{"compound": "2H-MoTe2", "space_group": "No. 194", "system": "substitutional Ca impurity at the Mo site (Ca_Mo)", "method": "DD-RSH-CAM", "remark": "this charge state isn't settled", "d_min(Ca–Te), q = -3 [Å]": 2.92, "Ca dopant offset from the lattice site at q = -3 [Å]": 0.06}